Simulation summary

titanium mononitride [No. 225], Va_Ti-mediated Ag_Ti diffusion, rock-salt
functional: r²SCAN
migration barrier (in all three dimensions): 3.33 eV
top of the highest hop in which the guest moves: 0.56 eV

gallia, Va_O-mediated N_O diffusion, β-phase, -1 charge state
functional: RPA+ on HSE06's orbitals
remark: The program warned of gap_may_close; this method missed its lab check
migration barrier (along [0 1 0]): 4.10 eV

ZnTe [F-43m], Pt migration by the interstitial mechanism, zinc-blende, charge 0
functional: HSE
migration barrier (in all three dimensions): 0.54 eV

hafnium dioxide, migration of the O vacancy, monoclinic, +2 charge state
functional: r²SCAN
remark: not checked against measurements
migration barrier (one hop, over the shortest distance, 2.53 Å): 0.80 eV

SiC, P migration by the vacancy mechanism, 4H, on Si's site, paired with a vacancy of Si, charge +1
functional: r²SCAN
remark: The program warned of excitonic_instability at the lowest form or on the highest hop, so an electronic state may not be the lowest; At the highest saddle the closed shell isn't the lowest electronic state; If the spin changes on the way, to 2 unpaired electrons, the barrier in r2SCAN could be as low as 5.53 eV; If the spin changes on the way, to 2 unpaired electrons, the barrier in HSE06 could be as low as 6.24 eV; this method missed its lab check
migration barrier (within the (0 0 1) plane): 6.10 eV

BaMn2O(PO4)2 [C2], Ba migration by the vacancy mechanism, charge: 2, path: the easiest
functional: HSE06 on a learned potential's paths
migration barrier: 1.85 eV

calcium difluoride [No. 225], Va_Ca-mediated Li_Ca diffusion, fluorite-type, -3 charge state
functional: r²SCAN
remark: The guest and the vacancy have formal charges of one sign, so they may repel, and be kept together only by the definition
migration barrier (in all three dimensions): 1.73 eV

ZnS, As migration by the interstitial mechanism, zinc-blende, charge +1
functional: HSE
remark: this method missed its lab check
migration barrier (in all three dimensions): 0.82 eV

aluminium nitride [No. 186], interstitial Ge diffusion, wurtzite, neutral
functional: r²SCAN
migration barrier (within the (0 0 1) plane): 1.10 eV
upper bound on the migration barrier (in all three dimensions): 1.53 eV

scandium(III) oxide [No. 206], interstitial Be diffusion, bixbyite, +2 charge state
functional: HSE
migration barrier (in all three dimensions): 1.78 eV

zinc(II) oxide [No. 186], Va_Zn-mediated Cu_Zn diffusion, wurtzite, -2 charge state, unpaired electrons: 1
functional: r²SCAN
migration barrier (within the (0 0 1) plane): 1.08 eV
top of the highest hop in which the guest moves: 1.04 eV
upper bound on the migration barrier (in all three dimensions): 1.16 eV

indium gallium zinc oxide, interstitial As diffusion, ordered crystalline, +3 charge state
functional: HSE
remark: this method missed its lab check
migration barrier (along [0 1 0]): 1.46 eV

aluminium [No. 225], Va_Al-mediated Pt_Al diffusion, fcc
functional: r²SCAN
migration barrier (in all three dimensions): 1.16 eV
top of the highest hop in which the guest moves: 1.16 eV
activation energy of diffusion: 1.79 eV
vacancy formation energy: 0.79 eV
solute-vacancy binding energy (positive if they attract): 0.16 eV

strontium titanium oxide, interstitial B diffusion, tetragonal, +3 charge state
functional: HSE
remark: this method missed its lab check
migration barrier (in all three dimensions): 1.88 eV

gallium(III) antimonide, interstitial In diffusion, zinc-blende, +1 charge state
functional: HSE
migration barrier (in all three dimensions): 1.49 eV

GaP, Mn migration by the interstitial mechanism, zinc-blende, charge +2, unpaired electrons: 5
functional: RPA+ on r2SCAN's orbitals
migration barrier (in all three dimensions): 0.96 eV